According to r2SCAN meta-GGA, an O atom (bonded to 1 In, 1 Ga and 1 Zn; 3.41 Å from the defect) at interstitial H (charge -1; as H on metal; nearest metals Ga at 1.6 Å, Zn at 2.9 Å, Ga at 3.2 Å, In at 3.2 Å and Ga at 3.3 Å) in InGaZnO4 in the amorphous state (remark: not checked against measurements; a learned potential made the glass; usually not the lowest form at this charge; without the cell's charged background, about 0.2 eV higher per unit of positive charge; with the core hole its sign may differ) has an initial-state O 1s core-level shift (CLS) from the mean O binding energy in the defect-free film of 0.17 eV and an initial-state O 1s core-level binding energy shift relative to the same atom in the defect-free structure of 0.10 eV.